DFT results

With PBEsol+DMFT, we obtain for Ni7 Pt1 [P-6m2] (+1.5% uniaxial strain along [11-20]) a largest paramagnetic-state d-shell local moment at long times of 0.442 μ_B, a largest instantaneous d-electron local moment of 1.050 μ_B and a ratio of the quasiparticle effective mass to the band mass of 2.261.

Calculations on Sr$_{2}$FeNbO$_{6}$ (strontium iron niobate) [C2/m] (+2.4% uniaxial strain along [010]) with PBEsol (remark: not the ground state) yield an atomic volume of 12 Å³/atom.

Calculations on Hf1 O10 Si1 Zr3 [R3m] with SevenNet-0 (machine-learned potential) yield a minimum optical phonon frequency ω$_{min}$ at the Γ point (imaginary modes negative) of -428.6 cm-1.

With r2SCAN, we obtain for Ga5 In2 P1 Sb6 [R3m] (+3.6% uniaxial strain along [0001], other dimensions held) an average distance from each atom to its closest neighbor of 2.664 Å, a smallest first-neighbour distance of indium of 2.780 Å and a maximum first-shell bond length around indium of 2.895 Å.

Calculations on Au1 Pt9 Sn2 [P4/mmm] (+3% biaxial strain in the (001) plane) with PBEsol (remark: doubtful) yield a strain energy E$_{s}$ of 14.44 meV per atom.

Calculations on Hg3 Se2 Te1 [Cmc2$_{1}$] (-2% uniaxial strain along [001]) with GAM yield a strain energy E$_{s}$ of 2.236 meV per atom and a uniaxial stress σ (positive in tension) of -0.940 GPa.

With r2SCAN+SOC, we obtain for As4 Ga7 P2 Sb1 [R3m] an atomic volume of 23 Å³/atom.

Calculations on Hf5Al2N3 [R-3m] with PBEsol yield an atomic volume of 15 Å³/atom.

Calculations on As1 Ga5 Sb4 [I-4] (+1.5% biaxial strain in the (110) plane) with r2SCAN yield an atomic volume of 28 Å³/atom.

With DD-RSH-CAM, we obtain for Al2 Mg2 Se5 [P-3m1] (at 2 GPa) a computed smallest direct gap of 2.696 eV.

With revTPSS, we obtain for Sc2Ti6N [Fm-3m] a computed VBM–CBM gap of 0.0 eV.

With PBEsol, we obtain for Ce1 Ga3 Ir1 [I4mm] an atomic volume of 19 Å³/atom.